Crystal & System & Functional & Remark & Result \\
\hline
amorphous HfO2 with 6.7 OH/nm² & reaction O-H* + HfCp(NMe2)3 → O-Hf(C5H5)(NMe2)2* + HNMe2 (HfCp(NMe2)3 = (cyclopentadienyl)tris(dimethylamido)hafnium) at a full inhibitor layer of 1,3-dimethylimidazol-2-ylidene (bound by IMe + H* → C5H9N2*; 0.8 per nm²), 1.19 nm² cell, gas at 10 Pa & transition-state theory on HSE06-D3(BJ)//r²SCAN+rVV10 & not checked against measurements; from a constrained structure, not a true saddle; one patch of a glass that a learned potential made; the rate leaves out the wait in a deeper state, so may be far too fast; the top may be a constrained point on the way into the layer; with estimated vibrations & log10 of the net turnover frequency in s⁻¹ at 150 °C, neglecting competing reactions 4.1; log10 of the net turnover frequency in s⁻¹ at 250 °C, neglecting competing reactions 2.8; log10 of the net turnover frequency in s⁻¹ at 350 °C, neglecting competing reactions 1.4 \\
amorphous Al2O3 with 7.2 OH/nm² & reaction [C8H11O2Si]* + Mo(CO)6 → [C8H11O2Si]Mo(CO)5* + CO at a full inhibitor layer of trimethoxy(phenyl)silane (bound by SiPh(OMe)3 + H* → SiC8H11O2* + CH4O; 1.8 per nm²), less one molecule per cell,, 1.11 nm² cell, gas at 10 Pa & transition-state theory on rev-vdW-DF2//r²SCAN+rVV10 & not checked against measurements; one patch of a glass that a learned potential made; the slab has a lower form; with estimated vibrations & log10 of the net turnover frequency in s⁻¹ at 150 °C, neglecting competing reactions -10.5; log10 of the net turnover frequency in s⁻¹ at 250 °C, neglecting competing reactions -8.6; log10 of the net turnover frequency in s⁻¹ at 350 °C, neglecting competing reactions -7.3 \\
dehydrated a-SiO2 (1.4 free OH nm⁻², strained and exposed Si) & reaction Ru(EtCp)2 → RuC14H17* + H* (Ru(EtCp)2 = bis(ethylcyclopentadienyl)ruthenium) at a full inhibitor layer of (dimethylamino)trimethylsilane (bound by SiMe3(NMe2) → SiC3H9* + C2H6N*; 0.7 per nm²), 1.45 nm² cell, gas at 10 Pa & transition-state theory on rev-vdW-DF2//r²SCAN+rVV10 & not checked against measurements; an unconfirmed saddle; one patch of a glass that a learned potential made; the product can fall back, so it assumes a further step that takes 1 s; the slab has a lower form; with estimated vibrations & log10 of the net turnover frequency in s⁻¹ at 150 °C, neglecting competing reactions -17.0; log10 of the net turnover frequency in s⁻¹ at 250 °C, neglecting competing reactions -16.8; log10 of the net turnover frequency in s⁻¹ at 350 °C, neglecting competing reactions -16.7 \\
clean ruthenium (0001) surface & reaction Hf(NMe2)4 → C8H23HfN4* + H* (by C-H scission; Hf(NMe2)4 = tetrakis(dimethylamido)hafnium) at a full inhibitor layer of octylphosphonic acid (bound by OctPO3H2 → PC8H18O3* + ½ H2; 5.7 per nm²), 1.57 nm² cell, gas at 10 Pa & transition-state theory on r²SCAN+rVV10 & not checked against measurements; a structure isn't fully relaxed; a surface atom is drawn up, over an unknown barrier; from a constrained structure, not a true saddle; the final products' energy is unknown; with estimated vibrations & log10 of the net turnover frequency in s⁻¹ at 150 °C, neglecting competing reactions -116.4; log10 of the net turnover frequency in s⁻¹ at 250 °C, neglecting competing reactions -95.4; log10 of the net turnover frequency in s⁻¹ at 350 °C, neglecting competing reactions -81.2 \\
clean tungsten (110) surface & reaction MoO2Br2 → MoO2Br* + Br* at a full inhibitor layer of (dimethylamino)trimethylsilane (bound by SiMe3(NMe2) → SiC5H14N* + ½ H2; 2.0 per nm²), less one molecule per cell,, 1.48 nm² cell, gas at 10 Pa & transition-state theory on r²SCAN+rVV10 & not checked against measurements; with estimated vibrations & log10 of the net turnover frequency in s⁻¹ at 250 °C, neglecting competing reactions 4.1; log10 of the net turnover frequency in s⁻¹ at 400 °C, neglecting competing reactions 4.0; log10 of the net turnover frequency in s⁻¹ at 550 °C, neglecting competing reactions 3.9 \\
bare Cu(111) & reaction [C7H5O2]* + HfCl4 → Cl* + [C7H5O2]HfCl3* at a full inhibitor layer of benzoic acid (bound by PhCOOH → C7H5O2* + ½ H2; 5.4 per nm²), less one molecule per cell,, 1.48 nm² cell, gas at 10 Pa & transition-state theory on optB88-vdW//r²SCAN+rVV10 & not checked against measurements; from a constrained structure, not a true saddle; the top may be a constrained point on the way into the layer; with estimated vibrations & log10 of the net turnover frequency in s⁻¹ at 150 °C, neglecting competing reactions -8.1; log10 of the net turnover frequency in s⁻¹ at 250 °C, neglecting competing reactions -6.5; log10 of the net turnover frequency in s⁻¹ at 350 °C, neglecting competing reactions -5.7 \\
clean TiN(100) surface & reaction C4H10O3P* + H2O → BuPO3H2 + OH* at a full inhibitor layer of butylphosphonic acid (bound by BuPO3H2 → PC4H10O3* + ½ H2; 5.6 per nm²), 1.78 nm² cell, gas at 10 Pa & transition-state theory on r²SCAN+rVV10 & this method missed its lab check on layers' densities and losses; a higher saddle may lie on the way; its electronic state is in doubt & log10 of the net turnover frequency in s⁻¹ at 150 °C, neglecting competing reactions -17.1; log10 of the net turnover frequency in s⁻¹ at 250 °C, neglecting competing reactions -13.6; log10 of the net turnover frequency in s⁻¹ at 350 °C, neglecting competing reactions -11.2; log10 of the net turnover frequency in s⁻¹ at 450 °C, neglecting competing reactions -9.4 \\
a-Si3N4 with 4.3 NH2/nm² and 4.3 NH/nm² & reaction N-H* + MoCp2H2 → N-MoH(C5H5)2* + H2 (MoCp2H2 = bis(cyclopentadienyl)dihydridomolybdenum) at a full inhibitor layer of acetic acid (bound by AcOH + NH2* → C2H3O2* + NH3; 4.3 per nm²), 1.16 nm² cell, gas at 10 Pa & transition-state theory on rev-vdW-DF2//r²SCAN+rVV10 & not checked against measurements; a spectator ligand has slipped on or left its metal; an unconfirmed saddle; its edge-sharing tetrahedra may be unusually reactive; one patch of a glass that a learned potential made; the separated products may be too high; the slab has a lower form; with estimated vibrations & log10 of the net turnover frequency in s⁻¹ at 150 °C, neglecting competing reactions -30.7; log10 of the net turnover frequency in s⁻¹ at 250 °C, neglecting competing reactions -25.2; log10 of the net turnover frequency in s⁻¹ at 350 °C, neglecting competing reactions -21.4 \\
product state of O-H* + Ru(cymene)(chd) → O-Ru(cymene)(chd·H)* on amorphous Ta2O5 with 4.7 OH per nm² & reaction Ru(cymene)(chd·H)* + H2 → RuH(cymene)* + chd·H2, 1.27 nm² cell, gas at 10 Pa & transition-state theory on r²SCAN+rVV10 & not checked against measurements; a higher saddle may lie on the way; a lower path may exist; one patch of a glass that a learned potential made; other bonds change too; the saddle may be that of another motion; the slab has a lower form & log10 of the net turnover frequency in s⁻¹ at 150 °C, neglecting competing reactions -8.3; log10 of the net turnover frequency in s⁻¹ at 250 °C, neglecting competing reactions -6.1; log10 of the net turnover frequency in s⁻¹ at 350 °C, neglecting competing reactions -4.6; log10 of the net turnover frequency in s⁻¹ at 450 °C, neglecting competing reactions -3.5 \\
amorphous WO3 with 4.1 OH per nm² (a model of tungsten's native oxide) & reaction MoCl5 → MoCl4* + Cl* at a full inhibitor layer of ethanol (bound by EtOH + OH* → C2H5O* + H2O; 3.4 per nm²), 1.46 nm² cell, gas at 10 Pa & transition-state theory on optB88-vdW//r²SCAN+rVV10 & not checked against measurements; one patch of a glass that a learned potential made; the product can fall back, so it assumes a further step that takes 1 s; with estimated vibrations & log10 of the net turnover frequency in s⁻¹ at 250 °C, neglecting competing reactions -2.3; log10 of the net turnover frequency in s⁻¹ at 400 °C, neglecting competing reactions -4.8; log10 of the net turnover frequency in s⁻¹ at 550 °C, neglecting competing reactions -6.4 \\
bare Mo(110) & reaction [C6H13S]* + Mo(CO)6 → [C6H13S]Mo(CO)5* + CO at a full inhibitor layer of hexanethiol (bound by HexSH → C6H13S* + ½ H2; 5.9 per nm²), 1.54 nm² cell, gas at 10 Pa & transition-state theory on rev-vdW-DF2//r²SCAN+rVV10 & not checked against measurements; from a constrained structure, not a true saddle; the final products' energy is unknown; the top may be a constrained point on the way into the layer; with estimated vibrations & log10 of the net turnover frequency in s⁻¹ at 150 °C, neglecting competing reactions -71.8; log10 of the net turnover frequency in s⁻¹ at 250 °C, neglecting competing reactions -58.7; log10 of the net turnover frequency in s⁻¹ at 350 °C, neglecting competing reactions -49.8 \\
amorphous MoO3 with 4.1 OH per nm² (a model of molybdenum's native oxide) & reaction Ru(tmm)(CO)3 → Ru(tmm)(CO)2* + CO (Ru(tmm)(CO)3 = tricarbonyl(trimethylenemethane)ruthenium) at a full inhibitor layer of butanethiol (bound by BuSH + OH* → C4H9S* + H2O; 4.1 per nm²), less one molecule per cell,, 1.46 nm² cell, gas at 10 Pa & transition-state theory on optB88-vdW//r²SCAN+rVV10 & not checked against measurements; from a constrained structure, not a true saddle; one patch of a glass that a learned potential made; with estimated vibrations & log10 of the net turnover frequency in s⁻¹ at 150 °C, neglecting competing reactions -13.3; log10 of the net turnover frequency in s⁻¹ at 250 °C, neglecting competing reactions -10.7; log10 of the net turnover frequency in s⁻¹ at 350 °C, neglecting competing reactions -8.9 \\
clean C54-TiSi2(001) surface & reaction Ru(C6H6)(chd) → C12H13Ru* + H* (by C-H scission; Ru(C6H6)(chd) = (benzene)(1,3-cyclohexadiene)ruthenium), 1.57 nm² cell, gas at 10 Pa & transition-state theory on optB88-vdW//r²SCAN+rVV10 & r2SCAN+rVV10 missed its lab check on sticking probabilities; a higher saddle may lie on the way; assumes that the H is carried off; the adsorbed molecule has a nearly broken bond; the slab has a lower form & log10 of the net turnover frequency in s⁻¹ at 150 °C, neglecting competing reactions 4.2; log10 of the net turnover frequency in s⁻¹ at 250 °C, neglecting competing reactions 4.2; log10 of the net turnover frequency in s⁻¹ at 350 °C, neglecting competing reactions 4.1; log10 of the net turnover frequency in s⁻¹ at 450 °C, neglecting competing reactions 4.1 \\
Si0.5Ge0.5(100) with Si–Ge dimers each carrying OH on the Si and H on the Ge, the OH alternating sides along the row & reaction Ge-H* + Ru(tmm)(CO)3 → Ge-Ru(CO)3(tmm·H)* (Ru(tmm)(CO)3 = tricarbonyl(trimethylenemethane)ruthenium), 1.22 nm² cell, gas at 10 Pa & transition-state theory on optB88-vdW//r²SCAN+rVV10 & r2SCAN+rVV10 missed its lab check on sticking probabilities; one random arrangement of the alloy & log10 of the net turnover frequency in s⁻¹ at 150 °C, neglecting competing reactions -12.2; log10 of the net turnover frequency in s⁻¹ at 250 °C, neglecting competing reactions -10.0; log10 of the net turnover frequency in s⁻¹ at 350 °C, neglecting competing reactions -8.5; log10 of the net turnover frequency in s⁻¹ at 450 °C, neglecting competing reactions -8.1 \\
bare c-TaN(100) (distorted) & reaction Ru(acac)3 → Ru(acac)2* + acac* (Ru(acac)3 = tris(acetylacetonato)ruthenium), 1.54 nm² cell, gas at 10 Pa & transition-state theory on r²SCAN+rVV10 & this method missed its lab check on sticking probabilities; a structure isn't fully relaxed; crowded by its periodic images; from a constrained structure, not a true saddle; its electronic state is in doubt; the adsorbed molecule has a nearly broken bond; the ideal slab's distortion is peculiar to this cell; with estimated vibrations & log10 of the net turnover frequency in s⁻¹ at 150 °C, neglecting competing reactions 3.9; log10 of the net turnover frequency in s⁻¹ at 250 °C, neglecting competing reactions 4.1; log10 of the net turnover frequency in s⁻¹ at 350 °C, neglecting competing reactions 4.0; log10 of the net turnover frequency in s⁻¹ at 450 °C, neglecting competing reactions 4.0 \\
H-terminated Ge(100)-(2×1), one H per surface dimer atom & reaction Ge-H* + Hf(NMe2)4 → Ge-Hf(NMe2)3* + HNMe2 (Hf(NMe2)4 = tetrakis(dimethylamido)hafnium), 1.28 nm² cell, gas at 10 Pa & transition-state theory on ωB97M-V//r²SCAN+rVV10 & r2SCAN+rVV10 missed its lab check on sticking probabilities & log10 of the net turnover frequency in s⁻¹ at 150 °C, neglecting competing reactions -0.2; log10 of the net turnover frequency in s⁻¹ at 250 °C, neglecting competing reactions -0.6; log10 of the net turnover frequency in s⁻¹ at 350 °C, neglecting competing reactions -0.9; log10 of the net turnover frequency in s⁻¹ at 450 °C, neglecting competing reactions -1.1 \\
(0001) surface of wurtzite CoO bearing 5.7 bridging OH groups per square nanometre, representing cobalt native oxide & reaction O-H* + Ru(tmm)(CO)3 → O-Ru(CO)3(tmm·H)* (Ru(tmm)(CO)3 = tricarbonyl(trimethylenemethane)ruthenium) at a full inhibitor layer of ethanol (bound by EtOH + OH* → C2H5O* + H2O; 5.7 per nm²), less one molecule per cell,, 1.40 nm² cell, gas at 10 Pa & transition-state theory on r²SCAN+rVV10 & not checked against measurements; a higher saddle may lie on the way; a product has no bond to the surface, and might desorb; a surface atom is drawn up, over an unknown barrier; from a constrained structure, not a true saddle; other bonds change too; the constraint may raise the top; the product can fall back, so it assumes a further step that takes 1 s; with estimated vibrations & log10 of the net turnover frequency in s⁻¹ at 150 °C, neglecting competing reactions -29.2; log10 of the net turnover frequency in s⁻¹ at 250 °C, neglecting competing reactions -25.1; log10 of the net turnover frequency in s⁻¹ at 350 °C, neglecting competing reactions -23.3 \\